Simulation summary

Task: estimate the PBEsol result for TaSi4C5 (P3m1).
Answer: electronic DOS in a window of about ±0.2 eV centered on the Fermi energy 0.230 states/eV per atom

Q: What does WC give for C15 TaV2?
A: The electronic DOS in a window of about ±0.2 eV centered on the Fermi energy is 1.308 states/eV per atom.

Q: What does BLYP give for cubic BaFeO3?
A: The electronic DOS in a window of about ±0.2 eV centered on the Fermi energy is 0.229 states/eV per atom, the spin polarisation in the vicinity of the Fermi level is -21.17 % and the highest spin magnetic moment among all atomic sites is 2.726 μB.

Task: estimate the PBE result for LiSnS3 (P4mm, No. 99).
Answer: electronic DOS in a window of about ±0.2 eV centered on the Fermi energy 0.339 states/eV per atom

Q: What does r2SCAN give for Cu2AgSn (Fm-3m, No. 225) (+1.5% biaxial strain parallel to (001))?
A: The electronic DOS in a window of about ±0.2 eV centered on the Fermi energy is 0.210 states/eV per atom, the average v_F is 12.75 10⁵ m/s, the strain energy is 1.463 meV per atom and the average of the two in-plane principal stresses (tension taken as positive) is 0.527 GPa.

Q: What does WC give for IrSi2 (Fm-3m, No. 225) (-1.2% strain applied along the [001] axis)?
A: The electronic DOS in a window of about ±0.2 eV centered on the Fermi energy is 0.343 states/eV per atom and the average v_F is 8.088 10⁵ m/s.

Task: estimate the WC result for NbW (R-3m, No. 166).
Answer: electronic DOS in a window of about ±0.2 eV centered on the Fermi energy 0.892 states/eV per atom

Q: What does MS2 give for 1T-PtSe2?
A: The electronic DOS in a window of about ±0.2 eV centered on the Fermi energy is 0.180 states/eV per atom.

Task: estimate the PBEsol result for ThCr2Si2-type LaCo2P2 (+1% biaxial strain parallel to (110)).
Answer: electronic DOS in a window of about ±0.2 eV centered on the Fermi energy 0.825 states/eV per atom, strain energy 1.755 meV per atom and average of the two in-plane principal stresses (tension taken as positive) 2.067 GPa

Task: estimate the r2SCAN result for IrWO5 (Amm2, No. 38) (+0.8% biaxial strain parallel to (001)).
Answer: electronic DOS in a window of about ±0.2 eV centered on the Fermi energy 0.249 states/eV per atom, strain energy 2.916 meV per atom and average of the two in-plane principal stresses (tension taken as positive) 4.724 GPa

Q: What does PBE give for MgCdSn2Se4 (Cmmm) (+1.6% uniaxial strain along [001])?
A: The electronic DOS in a window of about ±0.2 eV centered on the Fermi energy is 0.148 states/eV per atom, the strain energy is 1.053 meV per atom and the uniaxial stress (+ tensile, − compressive) is 0.915 GPa.

Q: What does PBE give for LuPt2Si2 (I4/mmm, No. 139)?
A: The electronic DOS in a window of about ±0.2 eV centered on the Fermi energy is 0.545 states/eV per atom.